According to AM05, Mn₂BaSb₂O (space group P4/mmm) (fixed BaMn₂As₂O cell) has a net spin moment of 0.0 μ_B/atom.
According to PET-OMat-S (machine-learned potential), Y2Ni2GeSi (space group P-6m2) has a second-order elastic constant C44 of 51.43 GPa, a Poisson's ratio from the Hill-averaged bulk and shear moduli of 0.350, a polycrystalline longitudinal elastic wave velocity v_l of 4.502 km s⁻¹, a speed of sound (shear waves, polycrystal) of 2.163 km s⁻¹ and a θ_D^el of 275.4 K.